Formula & Method & Remark & E(singlet) − E(triplet) [kJ mol⁻¹] \\
\hline
gaseous Re(CH3)Cl4 & r2SCAN-D4//ωB97X-D3(BJ) & the singlet is spin-contaminated, so the true gap may be twice this; strong spin-orbit coupling is left out & 34.0 \\
gaseous IrHCl3I & r2SCAN-D4//ωB97X-D3(BJ) & the singlet is spin-contaminated, so the true gap may be twice this; strong spin-orbit coupling is left out & 5.1 \\
gaseous RhH(OH)Cl3 & PW6B95-D3(BJ)//ωB97X-D3(BJ) & a species has a lower, rearranged form & 17.7 \\
gaseous MoCl3F & ωB97M-V//ωB97X-D3(BJ) & the singlet is spin-contaminated, so the true gap may be twice this & 34.8 \\